Within r2SCAN, Ga7Rh2Mg3 (space group C2/c) is found to have an average Bader volume of Mg of 6.6 Å³, an average Bader volume of Rh of 24.1 Å³ and an average Bader volume of Ga of 19.9 Å³.
Within r2SCAN, Sc3RuPt2 (space group P4/mmm) is found to have a Sc-3d N(E_F) per eV per Sc atom of 0.27, a Ru-4d N(E_F) per eV per Ru atom of 0.19 and a Pt-5d N(E_F) per eV per Pt atom of 0.16.
Cu5Pt4Ge (space group P-1) was studied in r2SCAN, where its mean net atomic charge of Pt from Bader analysis equals -0.55 e, its mean net atomic charge of Cu from Bader analysis equals 0.30 e and its mean net atomic charge of Ge from Bader analysis equals 0.67 e.
CaY2RhO6 (space group P21/c) was studied in r2SCAN, where its average rhodium spin moment with its induced spin polarisation included equals 1 μB.
PdAuZn6 (space group C2/m) was studied in r2SCAN, where its mean net atomic charge of Pd from Bader analysis equals -0.56 e, its mean net atomic charge of Au from Bader analysis equals -0.79 e and its mean net atomic charge of Zn from Bader analysis equals 0.23 e.
Within r²SCAN+U, MnLiNaCl4 (space group Imma) is found to have a theoretical min. direct gap of 4.47 eV.
Mg2Cu3Ga4 (space group Fmmm) was studied in r2SCAN, where its ε_2^inter(0.5 eV) equals 65, its ε_2^inter(0.75 eV) equals 50, its ε_2^inter(1 eV) equals 52, its ε_2^inter(1.25 eV) equals 54, its ε_2^inter(1.5 eV) equals 54 and its ε_2^inter(2 eV) equals 34.
Within r2SCAN, Rh3Ni2Cr3 (space group Immm) is found to have a logarithmic volume derivative of the magnetic moment of 1.25 and a B of 196 GPa.